First-principles data

Formula, System, Functional, Remark, Segregation energy from a substitutional site in bulk Cu (negative if bound) [eV]
W at the fcc Cu Σ19(331)[1-10] symmetric tilt grain boundary, "substituting for Cu on the boundary plane, one solute atom per 1.11 nm²", DFT (r2SCAN), this method missed its lab check, -0.13